{"formula": "baddeleyite (ZrO2)", "case": "N on the O site paired with the O vacancy (N(O)–V(O)), charge 0, spin 1/2, on the O site with 4 Zr at a mean 2.21 Å and the O site with 3 Zr at a mean 2.09 Å, about C1 symmetry, nucleus: Zr with 6 O at 2.04 to 2.27 Å, with the most spin", "xc": "PBEsol on HSE06 geometries", "remark": "hardly checked against measurements for such a metal; much of the isotropic part may be the PAW potential's error; the isotropic part is numerically unsure by about 3 MHz; the orbital term is left out, and may be large; the isotropic part lacks core polarization", "isotropic ⁹¹Zr hyperfine coupling a [MHz]": -85.0}
{"formula": "the second transition state in the aqueous cleavage of the Si-N bond of Si(NH2)3-NH2 (a cluster model of silicon nitride) by water (helped by NH3)", "case": "3 further explicit waters, etchant at 1 mol/L, associative path; at this point: H transfer", "xc": "B3LYP-D4/C-PCM", "Si-N distance (bond to the leaving group) [Å]": 1.864, "magnitude of the imaginary frequency [cm-1]": 1071}
{"formula": "Si-doped polar orthorhombic Hf0.5Zr0.5O2 (Pca2₁) with Si on 3.12% of cation sites", "case": "stress-free, one quasi-random Zr16Hf15SiO64 cell, uniform polarization reversal through the tetragonal structure", "xc": "r2SCAN+rVV10", "remark": "not checked against measurements", "switching barrier [meV per formula unit]": 28.4, "energy of the reversed state relative to the start, with the dopants left in place [meV per formula unit]": 1.1, "spontaneous polarization (half the charge switched along c) [μC/cm²]": 50.1}
{"formula": "host Zn-O bond close to the interface of an amorphous Al2O3 film on amorphous InGa3Zn2O8", "case": "1.6 Å into the amorphous InGa3Zn2O8 from interface 1, total charge 0, reaction: Zn-O + H2O → Zn-OH + H-O", "xc": "r2SCAN meta-GGA", "remark": "one path at one site in one model; the bonds that change differ from those named; not checked against measurements", "forward barrier [eV]": 0.80, "reverse barrier [eV]": 0.50, "reaction energy (final less initial state) [eV]": 0.30}
{"formula": "O atom transfer from adsorbed cyclo[C(CH2CH3)(O)CHCHCHCH] to the Ru(0001) surface to leave adsorbed EtCp", "xc": "optB88-vdW//rev-vdW-DF2", "remark": "not checked against measurements", "reaction energy (each species adsorbed separately) [eV]": -1.44}
{"formula": "gaseous PO2(OH)⁺", "case": "doublet, cation of: hydroxodioxophosphorus", "xc": "ωB97X-D3(BJ)", "zero-point energy [eV]": 0.582, "lowest harmonic wavenumber [cm-1]": 286, "highest harmonic wavenumber [cm-1]": 3674}
{"formula": "decomposition of adsorbed cyclo[CH2CH2CHCHCH] to adsorbed cyclopentadiene and adsorbed H on Mo(110)", "xc": "RPBE//rev-vdW-DF2", "remark": "not checked against measurements", "reaction energy (each species adsorbed separately) [eV]": -0.46}
{"formula": "reaction CH3C(O)CC(CH2)O* + O* → CH3C(O)CC(CH)O* + OH* on the Ir(211) surface", "xc": "rev-vdW-DF2", "C-H distance in the transition state (breaking bond) [Å]": 1.46, "H-O distance in the transition state (forming bond) [Å]": 1.22, "magnitude of the transition state's imaginary frequency (rigid slab) [cm-1]": 1544, "net Bader charge on the adsorbate in the transition state [e]": -1.40, "zero-point correction to the forward barrier [eV]": -0.15}
{"formula": "monoclinic-phase HfO2(010) capacitor with W(110) electrodes and 5.6 excess O atoms per nm²", "case": "O atom (bonded to 3 Hf at 2.04 to 2.12 Å; 2.8 Å from the defect's centre; 4.5 Å into the monoclinic HfO2(010) from the electrode's outer plane) at Cl on O's site (2.1 Å into the monoclinic HfO2(010) from the electrode's outer plane) in a stack", "xc": "r2SCAN ΔSCF", "remark": "atoms' shifts narrowly missed their lab check; one small model of the interface; includes a wider rearrangement of the stack; atoms move off their sites; the shift's zero is unsure by a few tenths of an eV", "core-level O 1s binding-energy shift (relative to the mean line 3 to 5.5 Å from the metal in the monoclinic HfO2(010) without the defect) [eV]": -0.07}
{"formula": "dissociative electron ionisation of an isolated TiCl3(OSiH3) molecule into TiCl3⁺, neutral SiH3O and 2 outgoing electrons", "xc": "B2GP-PLYP-D3(BJ)//ωB97X-D3(BJ)", "remark": "not checked against measurements", "thermochemical threshold energy at 0 K [eV]": 13.74}
{"formula": "lone Xe atom on a substrate-free pristine SiO2 bilayer with a hexagonal lattice", "xc": "rev-vdW-DF2 on r2SCAN+rVV10 geometries", "remark": "r2SCAN+rVV10 missed its lab check on the few such cases measured", "adsorption energy (in its physisorption well, negative if bound) [eV]": -0.146, "energy relative to the free gas (in its well within the opening) [eV]": 0.95}
{"formula": "free pair of neutral lithium and beryllium atoms", "case": "lowest electronic state found, relative to the separate atoms", "xc": "scalar-relativistic PBE0", "remark": "not checked against measurements", "interaction energy (0.05 Å apart) [eV]": 2667.5, "interaction energy (0.07 Å apart) [eV]": 1734.0, "interaction energy (0.1 Å apart) [eV]": 1069.7, "interaction energy (0.125 Å apart) [eV]": 778.7, "interaction energy (0.15 Å apart) [eV]": 595.5, "interaction energy (0.2 Å apart) [eV]": 381.4}